Calculated properties

Q: What does DFT (r2SCAN) give for a neutral missing nitrogen atom in La₂RuAgN [P4/mmm] (N-rich limit)?
A: The ΔE_f is 3.9 eV.

Task: estimate the DFT (r2SCAN) result for a neutral missing oxygen atom in La₆MoO₁₂ [R3̄] (Wyckoff position 18f (0.04, 0.18, 0.89), in the O-rich limit).
Answer: ΔE_f 4.6 eV

Q: What does DFT (r2SCAN) give for a neutral missing rubidium atom in RbUO₂(NO₃)₃ [R3̄c] (Rb-rich limit)?
A: The ΔE_f is 6.9 eV.

Task: estimate the DFT (r2SCAN) result for a neutral missing thallium atom in CrVO4-type TlPO₄ (Tl-rich limit).
Answer: ΔE_f 7.2 eV